Computed values

Crystal, Space group, Case, Functional, Remark, Energy of substitution [eV]
In2Ga2Se3Te, P3m1, "Mn substituting for In (site 1 of 2), 1 in 8", PET-OMat-S (machine-learned potential), doubtful: it includes the strain energy of another functional's geometry, 0.96
Pt2 Se6 Zr1, P-3m1, "iodine substituting for selenium (site 2 of 3), sublattice concentration 1/24", LDA, doubtful: it includes the strain energy of another functional's geometry, 0.02
C5 Si4 Ti1, R3m, "aluminum substituting for silicon (site 2 of 4), sublattice concentration 1/16", r2SCAN, doubtful, 1.64
S2 Se4 Sn3, -, "bismuth substituting for tin (next to 3 S and 3 Se) in a sheet, sublattice concentration 1/9", SevenNet-0 (machine-learned potential), -, 0.54
S4 Ta1 W1, P-3m1, "scandium substituting for tantalum, sublattice concentration 1/6", PBE, doubtful: it includes the strain energy of another functional's geometry, 0.00
Ru1 Sb1 Ta1, F-43m, "iridium substituting for ruthenium, sublattice concentration 1/8", TPSS, doubtful: it includes the strain energy of another functional's geometry, 0.30
GaAlO3, Cm, "Cl substituting for O (next to 1 Al and 2 Ga), 1 in 18", PBEsol, doubtful: it includes the strain energy of another functional's geometry, 5.27
In3As2Sb, I-4m2, "Sn substituting for Sb, 1 in 5", PBE, doubtful: it includes the strain energy of another functional's geometry, 0.94
Ag1 Cl6 Li1 Tc1, R3, "nickel substituting for lithium, sublattice concentration 1/4", PBEsol, "doubtful: the cells may be in different spin or electronic states, so their differences needn't come from the stated change", 0.56
Br1 Cl1 Na6 O2, Fm-3m, "selenium substituting for bromine, sublattice concentration 1/4", PET-OMat-S (machine-learned potential), -, 1.33
BaSrTi2O6, Amm2, "Ta substituting for Ti, 1 in 6", r2SCAN, doubtful, 0.68
HfTiCl8, P2, "S substituting for Cl (site 4 of 4), 1 in 24", PBE+D3(BJ), -, 2.42
CdZnSeTe, R3m, "Cl substituting for Se, 1 in 7", PBE, -, 0.63
SrCuSb, P63/mmc, "Ge substituting for Sb, 1 in 8", RPBE, doubtful: it includes the strain energy of another functional's geometry, 0.85
ordered Sn0.5Ge0.5Te, Cm, "aluminum substituting for tin, sublattice concentration 1/9", optB88-vdW, "doubtful: the cells may differ in a second way, such as a distortion that only some of them made, so their differences needn't come from the stated change", 0.28
Mo3 S4 Te4 W1, P3m1, "phosphorus substituting for sulfur (site 3 of 4), sublattice concentration 1/16", rVV10, -, 1.28